Calculated properties

CaMnO3 (space group I4/mcm) | r²SCAN+U shifted to the HSE06 gap | refractive index n (λ → ∞): 2.60 | electronic dielectric constant: 6.76 | index of refraction at 589 nm: 2.96 | long-wavelength Δn: 0.109 | birefringence at 589 nm: 0.245 | photon energy hν at the 1 per micron onset of direct absorption: 2.47 eV
half-Heusler HoPdSb | DFT (r2SCAN) (remark: 4f levels left out) | hull distance: 0.0 meV atom⁻¹ | D_calc: 9.35 g/cm³ | formation energy with SOC: -1.253 eV atom⁻¹
NaH2ICl8 (space group No. 12) | hybrid DFT (HSE06) | calculated minimum direct energy gap: 3.25 eV | calculated E_gap with SO coupling: 2.89 eV | calculated minimum direct band gap with spin-orbit coupling: 2.96 eV
Ba2CaZn3F12 (space group No. 166) | DFT (r2SCAN) | electron effective mass: 0.52 m₀